{"compound": "cubic AgCu2Ti", "space_group": "F-43m", "method": "DFT (PBEsol)", "formation energy [eV/atom]": 0.06}
{"compound": "α-gadolinium metaborate", "method": "PBE+U", "formation energy [eV/atom]": -3.16}
{"compound": "tetragonal nickel fluorosilicate", "space_group": "P4/mmm", "method": "DFT-LDA", "formation energy [eV/atom]": -2.47}
{"compound": "hexagonal LiCaSn", "space_group": "P63/mmc", "method": "PET-OMAD-S (machine-learned potential)", "formation energy [eV/atom]": -0.46}
{"compound": "In5Ga3", "space_group": "Pmmm", "method": "DFT (PBE)", "remark": "doubtful: it includes the strain energy of another functional's geometry", "formation energy [eV/atom]": 0.04}
{"compound": "monoclinic IrPt3Si4", "space_group": "Pm", "method": "DFT (PBE)", "formation energy [eV/atom]": -0.71}
{"compound": "tetragonal ordered In0.125Ga0.625Al0.25N", "space_group": "I-4m2", "method": "DFT-LDA", "remark": "doubtful: it includes the strain energy of another functional's geometry", "formation energy [eV/atom]": -0.85}
{"compound": "hexagonal K5NaS3", "space_group": "P-62m", "method": "SevenNet-0 (machine-learned potential)", "formation energy [eV/atom]": -0.95}